First-principles data

reaction Ru(CH2CHCHCH2)(PhEt)* → Ru(PhEt)* + CH2CHCHCH2* on Ru(0001) precovered with 5.0 O per nm², 1.59 nm² cell, PhEt: ethylbenzene / rev-vdW-DF2 (remark: this method missed its lab check on clean surfaces' barriers; the barrier may be far too high, as the path may not begin at the reactant's lowest pose; DFT didn't follow the whole path) / transition-state energy relative to the gas-phase reactant -1.49 eV / change in apparent activation energy relative to the clean surface, both measured from the gas phase 1.38 eV
CH₃CH₂OH* dissociation into CH₂CH₂OH* + H* on the Mo(110) surface at an acac coverage of 2.3 nm⁻², 1.75 nm² cell, acac: acetylacetonate / optB88-vdW//rev-vdW-DF2 (remark: the same calculation in rev-vdW-DF2 missed its lab check on clean surfaces' barriers; the layer has a lower arrangement that the search missed; any barrier to entering the layer is left out) / transition-state energy relative to the gas-phase reactant -0.07 eV
the reaction Ir(EtCp)(cod)* → Ir(cyclo[CH2CH2CHCHCH2CHCHCH])(EtCp)* + H* on Ir(100), cod: 1,5-cyclooctadiene / RPBE//rev-vdW-DF2 / transition-state energy relative to the gas-phase reactant 0.89 eV
Si₃H₈* → SiH₃SiH₂* + SiH₃* step on Si-terminated tetragonal-phase WSi₂(112) at an Cl pre-coverage of 8.0 nm⁻², 1.24 nm² cell / optB88-vdW//rev-vdW-DF2 (remark: the same calculation in rev-vdW-DF2 missed its lab check on clean surfaces' barriers; the layer has a lower arrangement that the search missed; the surface itself rearranges; counts from the reactant's rearranged layer; the top may be too high, as its layer is in a higher form than the reactant's; may include a further rebuilding of the surface) / transition-state energy relative to the gas-phase reactant 1.59 eV / change in apparent activation energy relative to the clean surface, both measured from the gas phase 1.61 eV